Relaxed structures from a DFT study of Cu at the Σ5 (001) twist grain boundary in bcc Mo

They can include metastable forms and reference structures, such as a clean host or a free molecule. Learned potentials proposed many of the starting structures, and made any amorphous part.

A bicrystal and its third vector (CuMo163), relaxed in r2SCAN:
164
Lattice="9.9636 0 0.008 0 9.9636 0.0037 -1.9631 1.9939 26.1631" pbc="T T T"
Mo 2.547 2.239 0.392
Mo 6.415 4.731 0.395
Mo 7.524 7.221 0.394
Mo 1.435 9.715 0.398
Mo 3.646 0.342 1.726
Mo 0.335 1.65 1.719
Mo 8.63 5.322 1.719
Mo 5.318 6.631 1.732
Mo 7.363 2.422 1.923
Mo 1.599 4.549 1.912
Mo 2.383 7.405 1.915
Mo 6.582 9.533 1.928
Mo 4.48 3.486 1.95
Mo 9.462 8.467 1.952
Mo 8.488 0.494 3.419
Mo 5.457 1.494 3.412
Mo 2.482 2.451 3.397
Mo 9.464 3.485 3.408
Mo 6.478 4.519 3.396
Mo 3.505 5.476 3.409
Mo 0.475 6.477 3.404
Mo 7.464 7.433 3.396
Mo 4.48 8.468 3.416
Mo 1.499 9.501 3.397
Mo 3.487 0.488 4.948
Mo 0.495 1.503 4.933
Mo 8.47 5.469 4.94
Mo 5.476 6.485 4.947
Mo 7.467 2.489 4.986
Mo 4.483 3.484 4.999
Mo 1.499 4.478 4.981
Mo 2.486 7.47 4.978
Mo 9.466 8.468 5.002
Mo 6.48 9.462 5
Mo 9.466 3.484 6.542
Mo 6.472 4.486 6.54
Mo 3.489 5.476 6.548
Mo 0.495 6.473 6.542
Mo 7.471 7.472 6.546
Mo 1.492 9.466 6.537
Mo 5.478 1.491 6.55
Mo 2.491 2.488 6.554
Mo 4.485 8.468 6.553
Mo 8.472 10.455 6.565
Mo 0.497 1.496 8.097
Mo 7.479 2.492 8.11
Mo 1.497 4.489 8.136
Mo 8.47 5.483 8.097
Mo 5.477 6.47 8.102
Mo 2.497 7.471 8.117
Mo -0.497 8.461 8.147
Mo 3.481 10.462 8.114
Mo 4.486 3.474 8.154
Mo 6.47 9.47 8.161
Mo 5.477 1.503 9.681
Mo 2.495 2.539 9.719
Mo -0.472 3.491 9.666
Mo 6.456 4.489 9.675
Mo 3.485 5.441 9.695
Mo 0.506 6.477 9.671
Mo 7.479 7.512 9.692
Mo 4.505 8.459 9.693
Mo 1.47 9.469 9.674
Mo 8.454 10.423 9.702
Mo 0.504 1.494 11.148
Mo 7.585 2.571 11.16
Mo 8.37 5.422 11.161
Mo 5.456 6.439 11.173
Mo 2.607 7.528 11.184
Mo 3.35 10.39 11.204
Mo 1.367 4.628 11.348
Mo 4.625 3.287 11.38
Mo -0.314 8.311 11.363
Mo 6.294 9.63 11.386
Cu 2.374 2.646 12.576
Mo 3.53 5.15 12.73
Mo 7.424 7.727 12.677
Mo 8.523 10.209 12.681
Mo -0.386 3.096 13.032
Mo 6.471 4.851 13.031
Mo 4.617 8.01 13.133
Mo 1.41 9.973 13.11
Mo 6.781 2.058 13.469
Mo -0.715 5.926 13.454
Mo 1.772 7.022 13.457
Mo 4.225 10.953 13.452
Mo 4.906 3.136 14.828
Mo 1.176 4.838 14.796
Mo -0.113 8.134 14.783
Mo 6.128 9.848 14.807
Mo 2.016 1.957 14.981
Mo 8.02 3.999 15.018
Mo 4.089 6.099 14.978
Mo 6.953 6.889 15.004
Mo 3.03 8.992 14.988
Mo -0.902 11.067 15.002
Mo 6.985 2.003 16.471
Mo 0.056 3.011 16.457
Mo 3.037 4.003 16.468
Mo 6.027 4.975 16.486
Mo -0.914 5.995 16.459
Mo 1.998 6.989 16.453
Mo 5.018 8.008 16.476
Mo 8.017 8.987 16.471
Mo 1.057 9.978 16.462
Mo 4.049 10.986 16.478
Mo 5.017 3.006 18.024
Mo 1.048 4.993 18.006
Mo 0.03 7.988 17.999
Mo 6.028 9.977 18.017
Mo 2.041 2.003 18.061
Mo 8.019 3.996 18.07
Mo 4.03 5.995 18.05
Mo 7.02 6.986 18.059
Mo 3.029 8.982 18.06
Mo -0.946 10.976 18.057
Mo 7.019 2.007 19.61
Mo 0.047 3.004 19.607
Mo 3.035 3.997 19.613
Mo 6.028 4.994 19.623
Mo -0.951 5.994 19.606
Mo 2.033 6.989 19.596
Mo 5.024 7.986 19.619
Mo 8.013 8.977 19.609
Mo 1.042 9.973 19.618
Mo 4.029 10.973 19.623
Mo 2.028 2.006 21.219
Mo 5.026 3.003 21.167
Mo 8.027 3.995 21.222
Mo 1.04 5 21.162
Mo 4.029 5.988 21.177
Mo 7.012 6.989 21.216
Mo 0.045 7.987 21.156
Mo 3.046 8.977 21.22
Mo 6.021 9.981 21.175
Mo -0.952 10.97 21.169
Mo 7.015 2.027 22.748
Mo 2.034 7.008 22.737
Mo 0.045 3.003 22.758
Mo 3.037 3.978 22.753
Mo 6.058 5 22.764
Mo -0.987 5.989 22.753
Mo 5.024 7.986 22.754
Mo 8.018 8.96 22.75
Mo 1.077 9.981 22.766
Mo 3.993 10.97 22.769
Mo 5.028 3.001 24.223
Mo 1.108 5.102 24.235
Mo 3.966 5.889 24.24
Mo 0.044 7.984 24.213
Mo 6.09 10.079 24.245
Mo -1.015 10.872 24.232
Mo 1.89 2.152 24.436
Mo -1.798 3.855 24.425
Mo 6.868 7.134 24.437
Mo 3.184 8.835 24.436
Mo 6.264 4.932 25.776
Mo -1.195 6.052 25.764
Mo 1.282 9.914 25.778
Mo 3.789 11.03 25.782
Mo 6.599 2.053 26.147
Mo 1.61 7.041 26.143
Mo -1.567 8.909 26.141
Mo 3.42 3.92 26.152
